We ran r²SCAN+DMFT at 600 K with no U on the anions and a fixed double counting on AlFe2MgN4 (space group I-4) (double counting: fixed, bands: r2scan, kelvin: 600, wavelength: 5000) and found that its paramagnet's gap in DMFT's optics is 0.0 eV, its reflectance at 5000 nm by DMFT is 78 %, its absorption coefficient at 5000 nm by DMFT is 19.0 per μm, its weight of the conductivity under 0.5 eV by DMFT, as a share of the bands' is 94 %, its solar absorptance of a flat surface by DMFT is 51 % and its daylight transmittance of a metal's 10 nm film by DMFT is 53 %.